DFT results

formula & system & functional & result \\
\hline
CH2CCCCH2 adsorbed on Sc/Si-terminated ScSi(010) (axes c < a < b) & - & rev-vdW-DF2 & d(C_ads–Sc_surf), shortest 2.29 Å; d(C_ads–Si_surf), shortest 1.92 Å; max. C-H bond length (adsorbate) 1.10 Å; r$_{max}$(C–C), adsorbate-internal bonds 1.44 Å \\
Al(CH3CH(CH2)CH3)2(acac) adsorbed on Al/Sc-terminated Al3Sc(111) & acac: acetylacetonate & rev-vdW-DF2 & d(C_ads–Sc_surf), shortest 2.65 Å; d(H_ads–Sc_surf), shortest 2.19 Å; d(C_ads–Al_surf), shortest 2.41 Å; d(O_ads–Al_surf), shortest 1.92 Å; max. Al-C bond length (adsorbate) 1.99 Å; r$_{max}$(C–C), adsorbate-internal bonds 1.55 Å \\